DFT results

Within r2SCAN+U+rVV10, LiBiMnCl6 in No. 163 is found to have a sizes of spin moments (with spin-orbit coupling, Mn) of 4.49 μB.